We ran DFT (PBEsol) on tetragonal Heusler Rh<sub>2</sub>MnSb and found that its electron phonon coupling lambda (carriers by spin, minority) is 0.46 and its transport electron phonon coupling (carriers by spin, minority) is 0.56.

We ran PBEsol + spin-orbit coupling on body-centered cubic tantalum and found that its electron phonon coupling lambda is 0.95, its superconducting temperature is 7.8 K, its superconducting temperature anisotropic is 7.9 K, its superconducting temperature by McMillan's formula is 7.9 K, its superconducting temperature by Allen and Dynes formula is 8.2 K and its superconducting gap is 1.3 meV. In the lab, Ta (Im-3m) shows an electron–phonon coupling constant of 0.69 (empirical, from tunnelling or Tc measurements) and a superconducting temperature of 4.47 K (bcc).

We ran r2SCAN meta-GGA on LaAuGe (P63mc) and found that its electron phonon coupling lambda is 0.25, its three lowest branches share of lambda is 27 %, its superconducting temperature is 0.00 K, its superconducting temperature anisotropic is 0.00 K, its Sommerfeld coefficient with phonon enhancement is 1.8 mJ/(K² mol of formula units) and its states of both spins at Fermi level is 0.20 per eV per atom.

We ran PBEsol + spin-orbit coupling on cubic Hf<sub>2</sub>C (Fd-3m, No. 227) and found that its electron phonon coupling lambda is 0.16, its three lowest branches share of lambda is 16 %, its superconducting temperature is 0.00 K, its superconducting temperature anisotropic is 0.00 K, its Sommerfeld coefficient with phonon enhancement is 2.6 mJ/(K² mol of formula units) and its states of both spins at Fermi level is 0.32 per eV per atom.

When hexagonal SrAu<sub>5</sub> (P6/mmm, No. 191) is calculated with PBEsol + spin-orbit coupling, the electron phonon coupling lambda is 0.35, the three lowest branches share of lambda is 39 %, the superconducting temperature is 0.00 K, the superconducting temperature anisotropic is 0.00 K, the Sommerfeld coefficient with phonon enhancement is 6.4 mJ/(K² mol of formula units) and the states of both spins at Fermi level is 0.33 per eV per atom.

When tetragonal Ni<sub>8</sub>Pd (I4/mmm, No. 139) is calculated with DFT (PBEsol), the electron phonon coupling lambda (carriers by spin, minority) is 0.33 and the transport electron phonon coupling (carriers by spin, minority) is 0.37.

We ran r2SCAN meta-GGA on hexagonal HfCuSn (P6<sub>3</sub>mc, No. 186) and found that its electron phonon coupling lambda is 0.28, its three lowest branches share of lambda is 33 %, its superconducting temperature is 0.00 K, its superconducting temperature anisotropic is 0.00 K, its Sommerfeld coefficient with phonon enhancement is 2.8 mJ/(K² mol of formula units) and its states of both spins at Fermi level is 0.31 per eV per atom.

When tetragonal Nb<sub>7</sub>Ru (I4/mmm, No. 139) is calculated with r2SCAN meta-GGA, the electron phonon coupling lambda is 0.50, the three lowest branches share of lambda is 22 %, the superconducting temperature is 1.3 K, the superconducting temperature anisotropic is 1.4 K, the superconducting temperature by McMillan's formula is 1.5 K and the superconducting temperature by Allen and Dynes formula is 1.6 K.

When tetragonal CaNi<sub>2</sub>Ge<sub>2</sub> (I4/mmm, No. 139) is calculated with r2SCAN meta-GGA, the electron phonon coupling lambda is 0.43, the three lowest branches share of lambda is 50 %, the superconducting temperature is 0.38 K, the superconducting temperature anisotropic is 0.45 K, the superconducting temperature by McMillan's formula is 0.44 K and the superconducting temperature by Allen and Dynes formula is 0.45 K.

When tetragonal Ta<sub>4</sub>CoP (P4/mcc, No. 124) is calculated with PBEsol + spin-orbit coupling, the electron phonon coupling lambda is 0.28, the three lowest branches share of lambda is 9 %, the superconducting temperature is 0.00 K, the superconducting temperature anisotropic is 0.00 K, the Sommerfeld coefficient with phonon enhancement is 6.7 mJ/(K² mol of formula units) and the states of both spins at Fermi level is 0.37 per eV per atom.

When cubic VW<sub>2</sub>Mo (F-43m, No. 216) is calculated with r2SCAN meta-GGA, the electron phonon coupling lambda is 0.20, the three lowest branches share of lambda is 27 %, the superconducting temperature is 0.00 K, the superconducting temperature anisotropic is 0.00 K, the Sommerfeld coefficient with phonon enhancement is 4.7 mJ/(K² mol of formula units) and the states of both spins at Fermi level is 0.42 per eV per atom.

When orthorhombic MgRhIr<sub>2</sub> (Imm2, No. 44) is calculated with PBEsol + spin-orbit coupling, the electron phonon coupling lambda is 0.26, the three lowest branches share of lambda is 35 %, the superconducting temperature is 0.00 K, the superconducting temperature anisotropic is 0.00 K, the Sommerfeld coefficient with phonon enhancement is 6.1 mJ/(K² mol of formula units) and the states of both spins at Fermi level is 0.52 per eV per atom.